Simulation summary

Formula & Symmetry & System & Functional & Remark & Result \\
\hline
Co3 Ir1 P4 Sb4 & P1 & - & AK13 & - & calculated band gap 0.4 eV \\
PdPt9Al6 & Cm & middle pair & PBEsol & - & density of states within about 0.4 eV of the Fermi level 0.296 states/eV per atom; interaction energy of the pair (negative for attraction) 0.005 eV \\
Nb1 Ni4 P2(001) surface & P42/mnm & 7.0 Å slab & r²SCAN & - & work function 4.7 eV \\
C2 Hf4 N3 Ti1 & Immm & - & PBEsol & - & elastic Debye temperature 583.7 K \\
Bi1 O3 V1(100) surface & Pnma & 5.6 Å slab & r²SCAN & - & electron affinity 3.6 eV \\
Au3In & - & (001) film, about 10 Å thick, with Al for the outermost In & PBEsol & - & mean distance to the nearest neighbour 2.743 Å; height between the outermost atoms 7.998 Å; distance from a replaced site to the nearest atom of the rest of the film 2.641 Å \\
Cu2 Pd3 V1 & - & (101) film, approximately 13 Å in thickness, {301}-oriented with respect to the parent tetragonal axes & mBEEF & - & work function 4.5 eV \\
Sc2ZrO & P63/mmc & - & r2SCAN+D3(BJ) & - & volume 17 Å³/atom \\
S2 Sc3 Se1(001) surface & Immm & 11.1 Å slab & HSE06 & - & density of states within about 0.2 eV of the Fermi level 0.395 states/eV per atom \\
Br2 Hf1 I2 & P-1 & Te_I defect, 1-in-12 replacement & r2SCAN+D3(BJ) & - & net spin moment of the cell 1 μB; largest spin moment on one atom 0.534 μB \\
Hf4TaNb3N8 & Pm & neutral Hf vacancy (site 2 of 4), 32-atom cell, from the pure elements & HSE06 & doubtful: it includes the strain energy of another functional's geometry & formation energy 3.9 eV \\
I3 K2 Rb1(010) surface & Immm & 10.7 Å slab & PET-OMat-S (machine-learned potential) & - & surface energy 0.1 J/m2 \\
V2OH4 & C2/m & - & PBEsol & - & volume 7 Å³/atom \\
Mo1 P4 Ta1 W2(11-20) surface & P-6m2 & 8.1 Å slab & r²SCAN & - & work function 4.5 eV \\
Mg1 O4 Ti2 & Cmcm & - & PBEsol & - & formation energy -2.9 eV/atom \\
mullite-type Bi2Fe4O9 & - & P_O defect (site 1 of 4), 1-in-18 replacement & r2SCAN+rVV10 & not the ground state; doubtful: it includes the strain energy of another functional's geometry & substitution energy 4.7 eV \\